First-principles data

| compound | symmetry | case | functional | result |
|---|---|---|---|---|
| BaLaNO | #160 | +0.5% biaxial strain in the (10-10) plane | DFT-PBEsol | volume 19.4 Å³ per atom |
| NbCo₂ | #71 | - | PET-OMat-S (machine-learned potential) | lowest Γ-point phonon frequency excluding acoustic modes (imaginary reported as negative) 145.0 cm⁻¹ |
| Sr₂CdO₃ | #44 | - | SevenNet-l3i5 (machine-learned potential) | B_0 72 GPa |
| MgCo₅ | #189 | on the lattice of MgRh5 | HSEsol | theoretical energy band gap 0.00 eV |